Formula & System & Theory & Remark & Result \\
\hline
S at the Σ11 (113)[1-10] symmetric tilt grain boundary in fcc Cu & one solute atom per 0.85 nm² & PBEsol & the same calculation in r2SCAN missed its lab check & impurity segregation energy from substitutional solution in bulk copper, energetically most favourable site (negative if bound) -0.35 eV \\
silicon at the coincidence-lattice interface of copper (111) with the tantalum-terminated (0001) face of WC-type TaN & substituting on the most compressed Cu site, one solute atom per 0.66 nm², matched at 4:3 surface cells, rotated by 30°, TaN strained by -0.6% and -0.6% & r2SCAN & not checked against measurements; an idealized interface, with no sites tried inside the TaN & segregation energy from substitutional solution in bulk copper (negative when the solute is bound) -0.05 eV \\